Calculations on K$_{2}$Ca(SO$_{4}$)$_{2}$·H$_{2}$O (space group P2$_{1}$/m, no. 11) with r2SCAN+rVV10 yield a net magnetization of 0.00 Bohr magnetons per atom.
Calculations on ScIr$_{6}$SnB (space group F$\bar{4}$3m, no. 216) with DFT (r2SCAN) yield a density of 16.96 g/cm^3, an E$_{compound}$ − E$_{competing}$ phases of 30 meV per atom, an atomization energy per atom of 6.73 eV atom⁻¹ and a DOS at E$_{F}$ of 0.31 per eV per atom.